GLLB-SC run on mohite (dicopper tin trisulfide), single point on the r2SCAN geometry finished: calculated VBM–CBM gap = 0.31 eV
HSE06 run on AuTeI in P21/c, on the r2SCAN+rVV10 structure finished: calculated VBM–CBM gap = 1.39 eV; vs experimental value: optical gap 0.9 eV (approximate value, spectral reflectance)